amorphous HfO2 with 6.7 OH per nm², HfCl4 adsorbed on a full inhibitor layer of dichlorodimethylsilane (bound by SiMe2Cl2 + H* → SiC2H6Cl* + HCl; 3.3 per nm²), 1.19 nm² cell
functional: r2SCAN+rVV10
remark: not checked against measurements; one patch of a glass that a learned potential made
E_ads of the molecule (negative = bound): -0.69 eV

amorphous SiO2 with 4.1 OH per nm², reaction [C2H3O2]* + Mo(MeCp)(CO)2(NO) → [C2H3O2]Mo(MeCp)(CO)(NO)* + CO (Mo(MeCp)(CO)2(NO) = dicarbonyl(methylcyclopentadienyl)(nitrosyl)molybdenum) at a full inhibitor layer of acetic acid (bound by AcOH + OH* → C2H3O2* + H2O; 3.4 per nm²), 1.45 nm² cell, gas at 10 Pa
functional: transition-state theory on HSE06-D3(BJ)//r2SCAN+rVV10
remark: not checked against measurements; from a constrained structure, not a true saddle; one patch of a glass that a learned potential made; the slab has a lower form; with estimated vibrations
activation energy of the reaction from the adsorbed state, from the local Arrhenius slope at 250 °C: 1.55 eV
log10 of the surface reaction rate constant relative to the adsorbed state, k in s⁻¹, T = 250 °C: -2.1
log10(k_−1/s⁻¹) for the reverse step at 250 °C: 11.2
log10 of the reaction probability at 250 °C: -13.8

TiN(100) (clean surface), Mo(CO)6 adsorbed on a full inhibitor layer of hexanethiol (bound by HexSH → C6H13S* + ½ H2; 5.6 per nm²), less one molecule per cell,, surface cell area 1.78 nm²
functional: rev-vdW-DF2//r2SCAN+rVV10
remark: not checked against measurements
E_ads of the molecule (negative = bound): -0.43 eV